Calculated properties

crystal & symmetry & system & theory & result \\
\hline
tetragonal CMgScZr$_2$ & P4/mmm & - & DFT-LDA & average DOS within approximately ±0.4 eV of the Fermi level 0.728 states/eV per atom \\
monoclinic CaGe$_2$O$_5$ & - & potassium-on-calcium substitution ($\mathrm{K_{Ca}}$), 1 in 4 & DFT-LDA & computed E$_{LUMO}$ − E$_{HOMO}$ 0.016 eV \\